Task: estimate the PET-OMAD-S (machine-learned potential) result for a CuAl3(111) slab (Pm-3m) (4.5 Å film).
Answer: surface energy 0.87 J/m²

Q: What does DFT (PBE) give for the (001) surface of Hf2TiN3 (I4/mmm) (6.7 Å film)?
A: The surface energy is 1.18 J/m².

Task: estimate the r2SCAN meta-GGA result for a NbNiAl2(100) slab (I-4m2) (3.8 Å film) (remark: doubtful: it includes the strain energy of another functional's geometry).
Answer: surface energy 1.82 J/m²

Task: estimate the DFT (PBE) result for a rock salt scandium monoselenide(001) slab (8.1 Å film) (remark: doubtful: it includes the strain energy of another functional's geometry).
Answer: surface energy 0.30 J/m²

Q: What does r2SCAN meta-GGA give for a wurtzite gallium(III) arsenide(10-10) slab (P63mc) (10.3 Å film)?
A: The surface energy is 0.61 J/m².
Measurements on GaAs (F-43m) find a surface energy of 0.73 J/m² (single crystal, (110) face, indentation bend fracture).

Q: What does PET-OMat-S (machine-learned potential) give for a HfTiGe2(010) slab (Amm2) (5.6 Å film)?
A: The surface energy is 1.51 J/m².

Task: estimate the PET-OMat-S (machine-learned potential) result for a C1b MnPtSb(110) slab (8.8 Å film).
Answer: surface energy 0.98 J/m²

Q: What does DFT (PBEsol) give for a CuPt(110) slab (P4/mmm) (7.8 Å film) (remark: doubtful: it includes the strain energy of another functional's geometry)?
A: The surface energy is 2.09 J/m².